HSE06@PBE predicts that zinc monoxide (ZnO) (P4₂/mnm, No. 136) has a calculated minimum direct energy gap of 2.546 eV. Measurements on ZnO (wurtzite, P63mc) find a band gap of 3.37 eV.
DFT-PBE gives aluminium nitride (AlN) (pressure: 3 GPa) a min. optical phonon freq. at Γ (imag. as negative) of 236.5 cm^-1 and a direction-averaged optical dielectric constant of 4.520. In experiments on AlN (P63mc) at ambient pressure, the electronic permittivity is 4.6.